{"compound": "ordered Zr0.5Ti0.5N(110)", "space_group": "P4/mmm", "system": "8.8 Å thick film", "method": "LDA (VWN)", "density of states within about 0.2 eV of the Fermi energy [states/eV per atom]": 0.463}
{"compound": "Au4Ti", "space_group": "I4/m", "method": "GGA-PBE", "remark": "doubtful", "density of states within about 0.2 eV of the Fermi energy [states/eV per atom]": 0.486}
{"compound": "Sn3C2Ge", "space_group": "P3m1", "method": "GGA-PBEsol", "density of states within about 0.2 eV of the Fermi energy [states/eV per atom]": 0.255}
{"compound": "NiGe (nickel germanide)", "system": "(001)-oriented film, approx. thickness 9 Å, Si instead of the outermost Ge", "method": "GGA-PBEsol", "remark": "doubtful", "density of states within about 0.2 eV of the Fermi energy [states/eV per atom]": 0.505}
{"compound": "CoAuSi2", "space_group": "Pmn21", "system": "(010) surface, 16.4 Å film", "method": "GGA-PBEsol", "density of states within about 0.2 eV of the Fermi energy [states/eV per atom]": 0.376}
{"compound": "FeB-type titanium monoboride(001)", "system": "4.5 Å thick film", "method": "GGA-PBEsol", "density of states within about 0.2 eV of the Fermi energy [states/eV per atom]": 1.007}
{"compound": "PtCrTe2(11-20)", "space_group": "P-3m1", "system": "8.3 Å thick film", "method": "DFT-LDA", "density of states within about 0.2 eV of the Fermi energy [states/eV per atom]": 0.696, "highest spin moment of any atom [μB]": 2.904}
{"compound": "PdPtGeSi", "space_group": "Pmn2_1", "method": "PW91", "density of states within about 0.2 eV of the Fermi energy [states/eV per atom]": 0.257}
{"compound": "TiSi2-type titanium digermanide(010)", "system": "8.7 Å thick film", "method": "r²SCAN", "density of states within about 0.2 eV of the Fermi energy [states/eV per atom]": 0.500}
{"compound": "beta-molybdenum digermanide", "space_group": "I4/mmm", "method": "GGA-PBE", "density of states within about 0.2 eV of the Fermi energy [states/eV per atom]": 0.226, "⟨vF⟩ [10⁵ m/s]": 3.972}
{"compound": "hcp technetium(10-10)", "system": "9.4 Å thick film", "method": "vdW-DF", "density of states within about 0.2 eV of the Fermi energy [states/eV per atom]": 1.194}
{"compound": "ordered Sn0.6Ge0.4", "space_group": "P4/mbm", "method": "r²SCAN", "density of states within about 0.2 eV of the Fermi energy [states/eV per atom]": 0.436}
{"compound": "VMnO4(100)", "space_group": "Cmmm", "system": "9.4 Å thick film", "method": "DFT-LDA", "density of states within about 0.2 eV of the Fermi energy [states/eV per atom]": 0.486, "spin polarisation of the electronic states near the Fermi level [%]": -6.79, "highest spin moment of any atom [μB]": 2.541}
{"compound": "FeLiP", "space_group": "P4/nmm", "method": "DFT-LDA", "density of states within about 0.2 eV of the Fermi energy [states/eV per atom]": 0.509}
{"compound": "alpha-diplatinum silicide(100)", "system": "5.9 Å thick film", "method": "GGA-PBE", "remark": "doubtful", "density of states within about 0.2 eV of the Fermi energy [states/eV per atom]": 0.379}
{"compound": "WZrC2", "system": "(11-20)-oriented film, film thickness ~9 Å, plane indexed on the ordered lattice, V replacing the outermost W atoms", "method": "r²SCAN", "density of states within about 0.2 eV of the Fermi energy [states/eV per atom]": 0.261, "spin polarisation of the electronic states near the Fermi level [%]": 25.68, "highest spin moment of any atom [μB]": 0.623}
{"compound": "breithauptite (nickel antimonide)", "system": "(10-10) surface plane, 10.3 Å thick film", "method": "GGA-PBE", "density of states within about 0.2 eV of the Fermi energy [states/eV per atom]": 0.692}
{"compound": "CaNi2Si", "space_group": "P63/mmc", "system": "(10-10) surface, 6.8 Å film", "method": "GGA-PBEsol", "density of states within about 0.2 eV of the Fermi energy [states/eV per atom]": 0.721}
{"compound": "ZrBaPI(11-20)", "space_group": "R3m", "system": "8.1 Å thick film", "method": "GGA-PBE", "density of states within about 0.2 eV of the Fermi energy [states/eV per atom]": 0.634}
{"compound": "Re3N", "space_group": "P-6m2", "method": "r²SCAN", "density of states within about 0.2 eV of the Fermi energy [states/eV per atom]": 0.434, "⟨vF⟩ [10⁵ m/s]": 6.136}
{"compound": "Nb2C", "system": "(100) film, about 11 Å thick", "method": "DFT-LDA", "density of states within about 0.2 eV of the Fermi energy [states/eV per atom]": 0.742}
{"compound": "GaSb (gallium antimonide)", "space_group": "I-4m2", "system": "(100) surface plane, 10.9 Å thick film", "method": "DFT-LDA", "density of states within about 0.2 eV of the Fermi energy [states/eV per atom]": 0.368}
{"compound": "rammelsbergite (nickel diarsenide)", "space_group": "Pnnm", "system": "(100) surface plane, 11.8 Å thick film", "method": "GGA-PBE", "density of states within about 0.2 eV of the Fermi energy [states/eV per atom]": 0.326}
{"compound": "Mo (molybdenum)", "system": "(001)-oriented film, approx. thickness 8 Å, Ta instead of the outermost Mo", "method": "GGA-PBE", "density of states within about 0.2 eV of the Fermi energy [states/eV per atom]": 1.170}